## monoclinic Cr<sub>2</sub>O<sub>7</sub>Ti<sub>2</sub> (C2/m, no. 12)
r2SCAN+U results
effective mass of electrons at an angle of 2° to [101]: 1.3 m_0
effective mass of electrons at an angle of 8° to [10−1]: 2.2 m_0
effective mass of electrons along the crystallographic b axis: 7.2 m_0

## monoclinic F<sub>8</sub>PRb<sub>2</sub> (C2/m, no. 12)
r²SCAN results
cell volume per atom: 18.1 Å^3/atom

## trigonal CeNa<sub>2</sub>P<sub>2</sub> (P-3m1, no. 164)
r2SCAN shifted to the HSE06 gap results
ordinary index n<sub>o</sub> at 589 nm (E ⊥ c): 3.90
refractive index along the c axis at 589 nm: 3.28

## cubic GdIrO<sub>6</sub>Rb<sub>2</sub> (Fm-3m, no. 225)
r²SCAN results
highest spin moment in any atom-centred sphere: 6.84 μB

## Sc4GeAs3 (Pm-3m)
r²SCAN results
ε<sub>2</sub>^inter(3 eV): 12
ε<sub>2</sub>^inter(5 eV): 6.8

## triclinic MgO<sub>12</sub>V<sub>5</sub> (P1, no. 1)
r2SCAN+U results
single-crystal elastic constant C44: 31.2 GPa
single-crystal elastic constant C55: 38.0 GPa
single-crystal elastic constant C66: 36.6 GPa
single-crystal elastic constant C14: -0.1 GPa
single-crystal elastic constant C15: 0.0 GPa
single-crystal elastic constant C16: -2.4 GPa

## tetragonal Li<sub>2</sub>O<sub>4</sub>PbSr (I-42m, no. 121)
r2SCAN shifted to the HSE06 gap results
zero-frequency electronic refractive index: 1.99
high-frequency dielectric constant ε<sub>∞</sub>: 3.97
real part of the complex refractive index at 589 nm: 2.09
long-wavelength refractive-index anisotropy: 0.025
birefringence (λ = 589 nm): 0.023
V-number: 12

## orthorhombic InMgSe<sub>5</sub>Sn<sub>2</sub> (Cmc2<sub>1</sub>, no. 36)
r2SCAN+rVV10 results
DOS at the Fermi level: 0.17 per eV per atom

## La2Pd3InSi4 (P-4m2)
r²SCAN results
In 5s electron count per atom (filled states): 0.9
occupied In 5s band centre relative to E<sub>F</sub>: -7.01 eV
In 5p electron count per atom (filled states): 2.1
occupied In 5p band centre relative to E<sub>F</sub>: -4.21 eV
Si 3p electron count per atom (filled states): 2.8
occupied Si 3p band centre relative to E<sub>F</sub>: -3.30 eV

## monoclinic AlClI<sub>2</sub> (Cm, no. 8)
r2SCAN+rVV10 results
Cl quadrupolar coupling constant C<sub>Q</sub> (absolute value): 25.6 MHz
maximum chlorine nuclear quadrupole resonance (NQR) frequency: 12.8 MHz

## monoclinic Eu<sub>2</sub>Nb<sub>2</sub>O<sub>7</sub> (C2/m, no. 12)
r2SCAN shifted to the HSE06 gap results
n (λ = 589 nm, E at 20° to c): 0.05
index of refraction for b-polarized light (589 nm): 0.89
n (λ = 589 nm, E at 32° to a): 1.45

## monoclinic CuNdS<sub>2</sub> (P2<sub>1</sub>/c, no. 14)
r²SCAN results
nearest-neighbour bond length d(Cu–S): 2.32 angstrom
nearest-neighbour bond length d(Nd–S): 2.83 angstrom

## hexagonal Fe<sub>3</sub>SiZr<sub>2</sub> (P6<sub>3</sub>/mmc, no. 194)
r²SCAN results
ε<sub>1</sub> at 633 nm: -0.34
imaginary part of the dielectric function at 633 nm: 28

## monoclinic V(CO<sub>3</sub>)<sub>2</sub> (vanadium(IV) carbonate) (P2<sub>1</sub>/c, no. 14)
HSE results
magnitude of the largest V magnetic moment within atomic spheres: 0.81 μB

## monoclinic Na<sub>6</sub>S<sub>7</sub>Si<sub>2</sub> (C2/c, no. 15)
r²SCAN results
electron mass in a direction 21° away from the perpendicular to the b–c plane: 0.38 m_0
electron effective mass perpendicular to that direction: 0.37 m_0

## hexagonal ErIrSn (P-62m, no. 189)
r²SCAN results
L* (CIELAB colour): 71
CIE a*: -1
yellowness (b*): -6
C* (CIELAB color): 6

## rhombohedral AgGaTe<sub>2</sub> (silver gallium ditelluride) (R3m, no. 160)
r2SCAN+rVV10 results
optical absorption per unit volume of a small spherical particle in water between 400 and 700 nm: 6.4 μm²/μm³
optical absorption per unit volume of a small spherical particle in water between 700 and 1350 nm: 5.8 μm²/μm³

## SiBr2F10 (P21/c)
r2SCAN+rVV10 results
Si 3p electron count per atom (filled states): 0.6
silicon 3p band centre (filled states only, valence band top at zero): -4.88 eV
Br 4p electron count per atom (filled states): 3.3
bromine 4p band centre (filled states only, valence band top at zero): -3.73 eV
F 2p electron count per atom (filled states): 5.5
fluorine 2p band centre (filled states only, valence band top at zero): -3.21 eV

## tetragonal CrIr<sub>2</sub>Mo (P4/mmm, no. 123)
r²SCAN results
average partial charge on molybdenum by Bader partitioning: 0.89 e
average partial charge on chromium by Bader partitioning: 0.95 e
average partial charge on iridium by Bader partitioning: -0.92 e

## VCoNi2 (I-4m2)
r²SCAN results
ε<sub>2</sub>^inter(0.5 eV): 57
ε<sub>2</sub>^inter(0.75 eV): 42
ε<sub>2</sub>^inter(1 eV): 33
ε<sub>2</sub>^inter(1.25 eV): 38
ε<sub>2</sub>^inter(1.5 eV): 46
ε<sub>2</sub>^inter(2 eV): 42

## rhombohedral C<sub>3</sub>Hf<sub>4</sub>N<sub>2</sub>Sc (R-3m, no. 166)
r²SCAN results
DOS at the Fermi level: 0.14 per eV per atom

## trigonal Br<sub>8</sub>Cs<sub>3</sub>Li<sub>2</sub>Pu (P-3m1, no. 164)
r2SCAN+U results
bromine 4p band centre (filled states only, valence band top at zero): -1.76 eV

## layered perovskite BaIn<sub>2</sub>La<sub>2</sub>O<sub>7</sub>
r²SCAN results
single-crystal elastic constant C11: 203 GPa
single-crystal elastic constant C12: 102 GPa
single-crystal elastic constant C13: 103 GPa
single-crystal elastic constant C33: 195 GPa
single-crystal elastic constant C44: 62.1 GPa
single-crystal elastic constant C66: 61.6 GPa

## tetragonal BiCmO<sub>2</sub>Cl<sub>2</sub> (P4mm, no. 99)
r2SCAN shifted to the HSE06 gap results
zero-frequency electronic refractive index: 2.21
high-frequency dielectric constant ε<sub>∞</sub>: 4.90
real part of the complex refractive index at 589 nm: 2.28
long-wavelength refractive-index anisotropy: 0.072
birefringence (λ = 589 nm): 0.077
V-number: 26

## triclinic C<sub>12</sub>H<sub>26</sub>Cl<sub>2</sub>N<sub>2</sub>O<sub>4</sub>Pd (P-1, no. 2)
r2SCAN+rVV10 results
N 2p electron count per atom (filled states): 3.7
nitrogen 2p band centre (filled states only, valence band top at zero): -5.99 eV
H 1s electron count per atom (filled states): 0.7
hydrogen 1s band centre (filled states only, valence band top at zero): -5.63 eV
Pd 4d electron count per atom (filled states): 8.8
palladium 4d band centre (filled states only, valence band top at zero): -1.37 eV

## orthorhombic NiY<sub>3</sub>Zn (Fmmm, no. 69)
r²SCAN results
average partial charge on yttrium by Bader partitioning: 1.27 e
average partial charge on nickel by Bader partitioning: -2.18 e
average partial charge on zinc by Bader partitioning: -1.62 e

## monoclinic Ga<sub>3</sub>La<sub>3</sub>Zn (C2/m, no. 12)
r²SCAN results
Ga 4s electron count per atom (filled states): 1.2
occupied Ga 4s band centre relative to E<sub>F</sub>: -5.99 eV
Ga 4p electron count per atom (filled states): 2.3
occupied Ga 4p band centre relative to E<sub>F</sub>: -1.62 eV

## trigonal BaCoIO<sub>6</sub> (P312, no. 149)
HSE results
calculated bandgap: 4.14 eV

## tetragonal MgZr<sub>4</sub> (I4/m, no. 87)
r²SCAN results
ε<sub>2</sub>^inter(3 eV): 16
ε<sub>2</sub>^inter(5 eV): 6.4

## SrAgAs (P21/m)
r²SCAN results
DOS at the Fermi level: 0.001 per eV per atom

## orthorhombic CaCu<sub>2</sub>PdSi (Imm2, no. 44)
r²SCAN results
remark: metallic, and in good metals electrons carry most of the heat
B/G: 3.06
P-wave velocity V<sub>P</sub>: 4.83 km/s
v<sub>t</sub>: 2.30 km/s
average acoustic velocity: 2.59 km/s
Debye temperature θ<sub>D</sub>: 302 K
minimal lattice thermal conductivity (k<sub>min</sub>): 0.81 W/m-K

## triclinic Br<sub>10</sub>IrY<sub>6</sub> (P-1, no. 2)
r2SCAN+rVV10 results
nearest-neighbour bond length d(Y–Ir): 2.62 angstrom
nearest-neighbour bond length d(Y–Br): 2.79 angstrom